monoclinic Pb₆Sn₂Se₅Te₃ (#6) was studied in r2SCAN+rVV10 (remark: doubtful), where its mean electron mass equals 0.16 m_e. rhombohedral ReK₂Cl₃Br₃ (#160) was studied in GGA-PBE (remark: doubtful), where its mean electron mass equals 1.57 m_e.